With rev-vdW-DF2, we obtain for *CH3CH2CH2CH2 → *CH3CH2CH2CH + *H on the Al/Ni-terminated NiAl(110) facet a TS C···H distance (bond cleavage) of 1.81 Å, an abs(ν_imag) at the TS, rigid slab of 680 cm⁻¹, a net Bader charge on the adsorbate in the activated complex of -0.92 e and a ZPE correction to Ea,fwd of -0.14 eV. Calculations on the reaction Ru(C2H5)Cp(CO)2* → Ru(C2H4)Cp(CO)2* + H* on Ru(0001) precovered with 1.9 (Cp) per nm² (1.59 nm² cell) with rev-vdW-DF2 yield a TS C···H distance (bond cleavage) of 1.55 Å, an abs(ν_imag) at the TS, rigid slab of 851 cm⁻¹, a net Bader charge on the adsorbate in the activated complex of -1.10 e and a ZPE correction to Ea,fwd of -0.17 eV. With rev-vdW-DF2, we obtain for OCHC(O)O* dissociation to OC(O)CO* + H* at the (111) surface of copper a TS C···H distance (bond cleavage) of 1.59 Å, an abs(ν_imag) at the TS, rigid slab of 733 cm⁻¹, a net Bader charge on the adsorbate in the activated complex of -0.83 e and a ZPE correction to Ea,fwd of -0.20 eV. With rev-vdW-DF2, we obtain for the reaction C2H5* → CH3CH* + H* on Al/Ir-terminated IrAl(110) a TS C···H distance (bond cleavage) of 1.56 Å, an abs(ν_imag) at the TS, rigid slab of 672 cm⁻¹, a net Bader charge on the adsorbate in the activated complex of -0.25 e and a ZPE correction to Ea,fwd of -0.15 eV. With rev-vdW-DF2, we obtain for CH2CCH* dissociation to CHCCH* + H* at the (321) surface of molybdenum a TS C···H distance (bond cleavage) of 1.53 Å, an abs(ν_imag) at the TS, rigid slab of 938 cm⁻¹, a net Bader charge on the adsorbate in the activated complex of -1.61 e and a ZPE correction to Ea,fwd of -0.15 eV. With rev-vdW-DF2, we obtain for CH3CO* dissociation to CH2CO* + H* at the (211) surface of iridium a TS C···H distance (bond cleavage) of 1.49 Å, an abs(ν_imag) at the TS, rigid slab of 868 cm⁻¹, a net Bader charge on the adsorbate in the activated complex of -0.20 e and a ZPE correction to Ea,fwd of -0.17 eV. With rev-vdW-DF2, we obtain for the reaction CHC* → C2* + H* on Si-terminated C49-TiSi2(021) (axes a < c < b) a TS C···H distance (bond cleavage) of 1.50 Å, an abs(ν_imag) at the TS, rigid slab of 1063 cm⁻¹, a net Bader charge on the adsorbate in the activated complex of -2.15 e and a ZPE correction to Ea,fwd of -0.15 eV. With rev-vdW-DF2, we obtain for CH2CC(ads) → CHCC(ads) + H(ads) on Si-terminated tetragonal MoSi2(112) a TS C···H distance (bond cleavage) of 1.47 Å, an abs(ν_imag) at the TS, rigid slab of 1158 cm⁻¹, a net Bader charge on the adsorbate in the activated complex of -2.37 e and a ZPE correction to Ea,fwd of -0.17 eV.